We ran PBEsol, quasi-harmonic to first order on L12 TmTl$_3$ and found that its α$_L$ (directional mean, 300 K, PBEsol) is 21.6 ppm/°C and its mode-averaged Grüneisen parameter at 300 K calculated with the PBEsol functional is 2.22.
We ran PBEsol, quasi-harmonic to first order on tetragonal HoTa$_4$C$_5$ (I4/m) and found that its α$_L$ (directional mean, 300 K, PBEsol) is 6.2 ppm/°C, its DFT-PBEsol average linear TEC in the range 300–1000 K is 7.2 ppm/°C and its mode-averaged Grüneisen parameter at 300 K calculated with the PBEsol functional is 1.98.
We ran PBEsol, quasi-harmonic to first order on YbH2 (P-62m) and found that its α$_L$ (directional mean, 300 K, PBEsol) is 13.2 ppm/°C, its DFT-PBEsol average linear TEC in the range 300–1000 K is 20.1 ppm/°C and its mode-averaged Grüneisen parameter at 300 K calculated with the PBEsol functional is 1.16.
We ran PBEsol, quasi-harmonic to first order on tetragonal YbAg$_2$Si$_2$ (I4/mmm) and found that its α$_L$ (directional mean, 300 K, PBEsol) is 14.0 ppm/°C, its DFT-PBEsol average linear TEC in the range 300–1000 K is 14.8 ppm/°C, its mode-averaged Grüneisen parameter at 300 K calculated with the PBEsol functional is 1.85 and its α$_V$ B$_T$ (300 K, PBEsol) is 4.01 MPa/K.